HSE06 on r2SCAN geometries gives an O atom (bonded to 2 In and 3 Zn; to 1 In and 3 Zn without the defect; 3.28 Å from the defect) at interstitial H (charge -1; as a hydroxyl; nearest metals Zn at 2.4 Å, Zn at 2.5 Å, Ga at 2.5 Å, Ga at 2.5 Å and In at 2.8 Å) in non-crystalline InGaZnO4 (remark: such values missed their lab check; a learned potential made the glass; metals trap two of the electrons, and in HSE06 such forms are almost never as stable as charge +1) a ¹⁷O quadrupolar coupling constant C_Q of 2.91 MHz.